First-principles data

Crystal & Space group & Method & Computed minimum direct energy gap [eV] \\
\hline
B5N2P2As & I-4m2 & TPSS & 0.212 \\